Mn2CrGa [Fm-3m, #225] | GGA-PBEsol | maximum local magnetic moment: 0.91 μB | volume magnetization μ_0M: 0.26 T | magnitude of the spin polarization at the Fermi level: 77 %
CsIClF3 [Immm, #71] | HSE | calculated E_g^dir: 3.67 eV
RbMg4Sb3 [P4/mmm] | r²SCAN | enthalpy of formation: -0.62 eV atom⁻¹
MnVO4 [P21/c] | r²SCAN | maximum local magnetic moment: 2.65 μB | volume magnetization μ_0M: 0.81 T | magnitude of the spin polarization at the Fermi level: 100 % | energy by which FM order is favored over the best competing order: 5.7 meV per magnetic atom